Calculated properties

CoB2S4O16 in P21/c; r²SCAN+U; zz component of the Co electric-field-gradient tensor in its principal axis system 8.30 ×10²¹ V/m²; EFG asymmetry parameter η at the Co site 0.60; Co quadrupolar coupling constant C_Q (absolute value) 84.3 MHz; highest Co NQR frequency 17.4 MHz; zz component of the B electric-field-gradient tensor in its principal axis system 0.48 ×10²¹ V/m²; EFG asymmetry parameter η at the B site 0.57
GeO in Pmn21; r²SCAN+rVV10; zz component of the Ge electric-field-gradient tensor in its principal axis system -15.3 ×10²¹ V/m²; EFG asymmetry parameter η at the Ge site 0.21; Ge quadrupolar coupling constant C_Q (absolute value) 72.3 MHz; highest Ge NQR frequency 12.0 MHz; zz component of the O electric-field-gradient tensor in its principal axis system -10.2 ×10²¹ V/m²; EFG asymmetry parameter η at the O site 0.22
La3Pt4Zn2 in C2/m; r2SCAN meta-GGA; zz component of the Zn electric-field-gradient tensor in its principal axis system 5.28 ×10²¹ V/m²; EFG asymmetry parameter η at the Zn site 0.47; Zn quadrupolar coupling constant C_Q (absolute value) 15.6 MHz; highest Zn NQR frequency 4.50 MHz
rhombohedral C2Cs2O6Sr in R-3m; r2SCAN meta-GGA; zz component of the Cs electric-field-gradient tensor in its principal axis system 10.4 ×10²¹ V/m²; EFG asymmetry parameter η at the Cs site 0.00; Cs quadrupolar coupling constant C_Q (absolute value) 0.863 MHz; highest Cs NQR frequency 0.185 MHz; zz component of the Sr electric-field-gradient tensor in its principal axis system 3.98 ×10²¹ V/m²; EFG asymmetry parameter η at the Sr site 0.00
trigonal Cl6InScV in P-31c; r²SCAN+U+rVV10; zz component of the Sc electric-field-gradient tensor in its principal axis system 0.048 ×10²¹ V/m²; EFG asymmetry parameter η at the Sc site 0.00; Sc quadrupolar coupling constant C_Q (absolute value) 0.255 MHz; highest Sc NQR frequency 0.055 MHz; zz component of the In electric-field-gradient tensor in its principal axis system -2.40 ×10²¹ V/m²; EFG asymmetry parameter η at the In site 0.00
monoclinic Cl6MgMnNa in C2/c; r²SCAN+U; zz component of the Na electric-field-gradient tensor in its principal axis system -0.84 ×10²¹ V/m²; EFG asymmetry parameter η at the Na site 0.25; Na quadrupolar coupling constant C_Q (absolute value) 2.12 MHz; highest Na NQR frequency 1.07 MHz; zz component of the Mg electric-field-gradient tensor in its principal axis system 0.94 ×10²¹ V/m²; EFG asymmetry parameter η at the Mg site 0.30
monoclinic Cu7FeLa6O20Sr2 in Pm; r²SCAN+U; zz component of the Fe electric-field-gradient tensor in its principal axis system -1.76 ×10²¹ V/m²; EFG asymmetry parameter η at the Fe site 0.72
tetragonal Ba2Pd4PtSb3 in P-4m2; r2SCAN meta-GGA; zz component of the Ba electric-field-gradient tensor in its principal axis system -0.76 ×10²¹ V/m²; EFG asymmetry parameter η at the Ba site 0.37; Ba quadrupolar coupling constant C_Q (absolute value) 4.33 MHz; highest Ba NQR frequency 2.21 MHz
rhombohedral AlPoSi in R-3m; r²SCAN+rVV10; zz component of the Po electric-field-gradient tensor in its principal axis system -7.62 ×10²¹ V/m²; EFG asymmetry parameter η at the Po site 0.00
monoclinic Ag3CsTe4Zr in P21/m; r²SCAN+rVV10; zz component of the Cs electric-field-gradient tensor in its principal axis system -1.39 ×10²¹ V/m²; EFG asymmetry parameter η at the Cs site 0.04; Cs quadrupolar coupling constant C_Q (absolute value) 0.115 MHz; highest Cs NQR frequency 0.025 MHz; zz component of the Zr electric-field-gradient tensor in its principal axis system -0.50 ×10²¹ V/m²; EFG asymmetry parameter η at the Zr site 0.32
cubic Fe4GaHf in F-43m; r2SCAN meta-GGA; zz component of the Hf electric-field-gradient tensor in its principal axis system 0.00 ×10²¹ V/m²; zz component of the Fe electric-field-gradient tensor in its principal axis system -8.24 ×10²¹ V/m²; EFG asymmetry parameter η at the Fe site 0.00; zz component of the Ga electric-field-gradient tensor in its principal axis system 0.00 ×10²¹ V/m²
monoclinic C12H10N2O in Pc; r²SCAN+rVV10; zz component of the O electric-field-gradient tensor in its principal axis system -15.6 ×10²¹ V/m²; EFG asymmetry parameter η at the O site 0.21; O quadrupolar coupling constant C_Q (absolute value) 9.64 MHz; highest O NQR frequency 2.87 MHz
tetragonal CMn3Nb3 in I41md; r2SCAN meta-GGA; zz component of the C electric-field-gradient tensor in its principal axis system 0.22 ×10²¹ V/m²; EFG asymmetry parameter η at the C site 0.31
Zr2Pt9Cu in P4/mmm; r2SCAN meta-GGA; zz component of the Zr electric-field-gradient tensor in its principal axis system -0.51 ×10²¹ V/m²; EFG asymmetry parameter η at the Zr site 0.00; Zr quadrupolar coupling constant C_Q (absolute value) 2.19 MHz; highest Zr NQR frequency 0.657 MHz; zz component of the Cu electric-field-gradient tensor in its principal axis system 1.17 ×10²¹ V/m²; EFG asymmetry parameter η at the Cu site 0.00
rhombohedral Ag2Br6LiY in R-3; r²SCAN+rVV10; zz component of the Li electric-field-gradient tensor in its principal axis system 0.009 ×10²¹ V/m²; EFG asymmetry parameter η at the Li site 0.00; Li quadrupolar coupling constant C_Q (absolute value) 0.0084 MHz; highest Li NQR frequency 0.0042 MHz; zz component of the Ag electric-field-gradient tensor in its principal axis system 1.12 ×10²¹ V/m²; EFG asymmetry parameter η at the Ag site 0.00
tetragonal Fr4HfPo4 in I-42m; r²SCAN+rVV10; zz component of the Po electric-field-gradient tensor in its principal axis system 4.88 ×10²¹ V/m²; EFG asymmetry parameter η at the Po site 0.04
monoclinic Cl6PaTl2 in P21/c; r²SCAN+rVV10; zz component of the Tl electric-field-gradient tensor in its principal axis system -3.19 ×10²¹ V/m²; EFG asymmetry parameter η at the Tl site 0.74
monoclinic CaMg2Sr6 in C2/m; r2SCAN meta-GGA; zz component of the Ca electric-field-gradient tensor in its principal axis system 1.18 ×10²¹ V/m²; EFG asymmetry parameter η at the Ca site 0.19; Ca quadrupolar coupling constant C_Q (absolute value) 1.17 MHz; highest Ca NQR frequency 0.249 MHz; zz component of the Mg electric-field-gradient tensor in its principal axis system 0.33 ×10²¹ V/m²; EFG asymmetry parameter η at the Mg site 0.29
monoclinic GaI4Li in P21/c; r²SCAN+rVV10; zz component of the Li electric-field-gradient tensor in its principal axis system 0.036 ×10²¹ V/m²; EFG asymmetry parameter η at the Li site 0.47; Li quadrupolar coupling constant C_Q (absolute value) 0.035 MHz; highest Li NQR frequency 0.018 MHz; zz component of the Ga electric-field-gradient tensor in its principal axis system 2.02 ×10²¹ V/m²; EFG asymmetry parameter η at the Ga site 0.98
ScPt5 in C2/m; r2SCAN meta-GGA; zz component of the Sc electric-field-gradient tensor in its principal axis system 0.99 ×10²¹ V/m²; EFG asymmetry parameter η at the Sc site 0.42; Sc quadrupolar coupling constant C_Q (absolute value) 5.29 MHz; highest Sc NQR frequency 1.11 MHz
monoclinic MnPd6Pt2 in C2/m; r2SCAN meta-GGA; zz component of the Mn electric-field-gradient tensor in its principal axis system 1.22 ×10²¹ V/m²; EFG asymmetry parameter η at the Mn site 0.20; Mn quadrupolar coupling constant C_Q (absolute value) 9.77 MHz; highest Mn NQR frequency 2.91 MHz
AgZn2Al in R-3m; r2SCAN meta-GGA; zz component of the Ag electric-field-gradient tensor in its principal axis system 2.03 ×10²¹ V/m²; EFG asymmetry parameter η at the Ag site 0.00; zz component of the Zn electric-field-gradient tensor in its principal axis system -3.22 ×10²¹ V/m²; EFG asymmetry parameter η at the Zn site 0.00; Zn quadrupolar coupling constant C_Q (absolute value) 9.49 MHz; highest Zn NQR frequency 2.85 MHz
tetragonal La4NS3 in I4/mmm; r2SCAN meta-GGA; zz component of the N electric-field-gradient tensor in its principal axis system -3.48 ×10²¹ V/m²; EFG asymmetry parameter η at the N site 0.00; N quadrupolar coupling constant C_Q (absolute value) 1.72 MHz; highest N NQR frequency 1.29 MHz
trigonal Bi4PbTe7 in P-3m1; r²SCAN+rVV10; zz component of the Pb electric-field-gradient tensor in its principal axis system -0.40 ×10²¹ V/m²; EFG asymmetry parameter η at the Pb site 0.00